DFT results

Y5Ga3N8 (space group C222) / DD-RSH-CAM / optical transition energy (median): 6.510 eV
Ir3Co (space group I4/mmm), -1% uniaxial strain along [001] / HSE12s / calculated electronic band gap: 0.00 eV